SiO2/Si(110) interface, Si atom (bonded to 4 O at 1.60 to 1.62 Å; 3.9 Å into the amorphous SiO2 from the interface) in a stack; r2SCAN ΔSCF on HSE06 geometries (remark: atoms' shifts narrowly missed their lab check; one small model of the interface; the frozen core made Si's shifts 12% too large in test molecules; includes this model's interface dipole); ΔBE(Si 2p) vs. the mean in the Si interior 3.85 eV